Computed values

1. hydrogen-terminated silicon (100)-(2×1) with one hydrogen atom at each end of every dimer, band of the Si-H stretch of SiH bonded to Ru and three Si (one mode per cell) at the reacting site after the step Si-H* + RuCp2 → Si-Ru(C5H5)* + CpH, slab model with a cell area of 1.2 nm²: PBEsol (remark: the product may have lower forms) mean length of the stretching bonds 1.529 Å
2. amorphous SiO2 with a surface OH density of 4.1 nm⁻², band of the symmetric C-H stretch of CH2 bonded to C and N (2 modes per cell) at the reacting site after the step O-H* + Hf(NEtMe)4 → O-Hf(NEtMe)3* + HNEtMe, slab model with a cell area of 1.5 nm²: rev-vdW-DF2 (remark: one small patch, and a learned potential made the glass; the product may have lower forms) mean length of the stretching bonds 1.111 Å